Simulation summary

Q: What does ωB97M-V/SMD//B3LYP-D4 give for the transition state in the aqueous cleavage of the Si-O bond of SiH(CH3)2-OSiH3 (a cluster model of a silylated oxide or low-k film) by HF with H3O⁺ (3 further explicit waters, etchant at 1 mol/L, its parts already together, direct path with no adduct; at this point: Si-F forms, Si-O breaks and 2 H transfers)?
A: The Si-O Wiberg bond order (bond to the leaving group) is 0.47, the intrinsic atomic orbital charge on the central Si is 1.37 e, the intrinsic atomic orbital charge on the leaving O is -0.95 e and the Si-F Wiberg bond order (forming bond) is 0.28.

Q: What does ωB97M-V/SMD//B3LYP-D4 give for the third transition state in the aqueous cleavage of the Si-O bond of SiF3-OGa(OH)2(H2O) (a cluster model of a silicate of Ga) by water (3 further explicit waters, in pure water, associative path; at this point: Si-O breaks)?
A: The Si-O Wiberg bond order (bond to the leaving group) is 0.13, the intrinsic atomic orbital charge on the central Si is 2.08 e and the intrinsic atomic orbital charge on the leaving O is -0.84 e.

Q: What does ωB97M-V/SMD//B3LYP-D4 give for the second transition state in the aqueous cleavage of the Si-O bond of Si(CH2OH)(OH)2-OSiH3 (a cluster model of a low-k film or a silane's monolayer) by OH⁻ (3 further explicit waters, etchant at 1 mol/L, associative path; at this point: Si-O breaks)?
A: The Si-O Wiberg bond order (bond to the leaving group) is 0.19, the intrinsic atomic orbital charge on the central Si is 1.78 e and the intrinsic atomic orbital charge on the leaving O is -1.04 e.

Task: estimate the ωB97M-V/SMD//B3LYP-D4 result for the first intermediate in the aqueous cleavage of the Si-N bond of Si(NH2)3-N(CH3)SiH3 (a cluster model of SiCN) by HF with H3O⁺ (3 further explicit waters, etchant at 1 mol/L, its parts already together, associative path; at this point: adduct).
Answer: Si-O Wiberg bond order (new bond) 0.42